DFT (r2SCAN) predicts that Ca₃Zn₂Ge₄ (space group C2/m, no. 12) has an average atomic basin volume of calcium from Bader analysis of 14.2 Å^3, an average atomic basin volume of zinc from Bader analysis of 17.2 Å^3 and an average atomic basin volume of germanium from Bader analysis of 28.3 Å^3.

r2SCAN+rVV10 gives C₁₅H₁₂N₄O₄ (space group P1̄, no. 2) an average atomic basin volume of carbon from Bader analysis of 8.8 Å^3, an average atomic basin volume of hydrogen from Bader analysis of 4.9 Å^3, an average atomic basin volume of oxygen from Bader analysis of 18.1 Å^3 and an average atomic basin volume of nitrogen from Bader analysis of 13.5 Å^3.

DFT (r2SCAN) predicts that CaAgAs (space group P63/mmc) has an average atomic basin volume of calcium from Bader analysis of 14.2 Å^3, an average atomic basin volume of silver from Bader analysis of 23.1 Å^3 and an average atomic basin volume of arsenic from Bader analysis of 29.8 Å^3.

DFT (r2SCAN) gives Y₄Co₇Si₆ (space group Im3̄m, no. 229) an average atomic basin volume of yttrium from Bader analysis of 13.6 Å^3, an average atomic basin volume of cobalt from Bader analysis of 14.3 Å^3 and an average atomic basin volume of silicon from Bader analysis of 17.0 Å^3.

DFT (r2SCAN) predicts that YZr₃F₁₅ (space group C2/c, no. 15) has an average atomic basin volume of yttrium from Bader analysis of 11.5 Å^3, an average atomic basin volume of zirconium from Bader analysis of 9.5 Å^3 and an average atomic basin volume of fluorine from Bader analysis of 14.0 Å^3.

DFT (r2SCAN) predicts that YTaON₂ (space group Pnma, no. 62) has an average atomic basin volume of yttrium from Bader analysis of 12.5 Å^3, an average atomic basin volume of tantalum from Bader analysis of 9.5 Å^3, an average atomic basin volume of oxygen from Bader analysis of 12.0 Å^3 and an average atomic basin volume of nitrogen from Bader analysis of 13.6 Å^3.

DFT (r2SCAN) predicts that PtSn (space group Pnma, no. 62) has an average atomic basin volume of platinum from Bader analysis of 21.6 Å^3 and an average atomic basin volume of tin from Bader analysis of 17.5 Å^3.

DFT (r2SCAN) gives MnIr3Al2 (space group P4/mmm) an average atomic basin volume of manganese from Bader analysis of 9.5 Å^3, an average atomic basin volume of iridium from Bader analysis of 21.4 Å^3 and an average atomic basin volume of aluminum from Bader analysis of 4.2 Å^3.

DFT (r2SCAN) gives Y12Fe6Bi (space group Im-3) an average atomic basin volume of yttrium from Bader analysis of 21.2 Å^3, an average atomic basin volume of iron from Bader analysis of 28.3 Å^3 and an average atomic basin volume of bismuth from Bader analysis of 48.4 Å^3.

DFT (r2SCAN) predicts that Sr₃Ni₆Si₂P₄ (space group Immm, no. 71) has an average atomic basin volume of strontium from Bader analysis of 17.7 Å^3, an average atomic basin volume of nickel from Bader analysis of 13.1 Å^3, an average atomic basin volume of silicon from Bader analysis of 17.3 Å^3 and an average atomic basin volume of phosphorus from Bader analysis of 20.7 Å^3.

r2SCAN+rVV10 predicts that K₅PPo (space group P4/mmm, no. 123) has an average atomic basin volume of potassium from Bader analysis of 25.5 Å^3, an average atomic basin volume of phosphorus from Bader analysis of 59.8 Å^3 and an average atomic basin volume of polonium from Bader analysis of 74.0 Å^3.

DFT (r2SCAN) gives Pd7Au2 (space group P-31m) an average atomic basin volume of palladium from Bader analysis of 15.1 Å^3 and an average atomic basin volume of gold from Bader analysis of 16.9 Å^3.

r2SCAN+rVV10 predicts that RbBa₂PaS₅ (space group Immm, no. 71) has an average atomic basin volume of rubidium from Bader analysis of 32.0 Å^3, an average atomic basin volume of barium from Bader analysis of 28.6 Å^3, an average atomic basin volume of protactinium from Bader analysis of 18.2 Å^3 and an average atomic basin volume of sulfur from Bader analysis of 36.0 Å^3.

DFT (r2SCAN) predicts that YPtAl3 (space group Pnma) has an average atomic basin volume of yttrium from Bader analysis of 17.1 Å^3, an average atomic basin volume of platinum from Bader analysis of 37.4 Å^3 and an average atomic basin volume of aluminum from Bader analysis of 13.3 Å^3.

DFT (r2SCAN) predicts that VCoIr (space group P6₃/mmc, no. 194) has an average atomic basin volume of vanadium from Bader analysis of 8.8 Å^3, an average atomic basin volume of cobalt from Bader analysis of 11.1 Å^3 and an average atomic basin volume of iridium from Bader analysis of 17.7 Å^3.

r2SCAN+U+rVV10 gives Na₂MnAuBr₆ (space group P1, no. 1) an average atomic basin volume of sodium from Bader analysis of 9.8 Å^3, an average atomic basin volume of manganese from Bader analysis of 11.4 Å^3, an average atomic basin volume of gold from Bader analysis of 28.2 Å^3 and an average atomic basin volume of bromine from Bader analysis of 36.2 Å^3.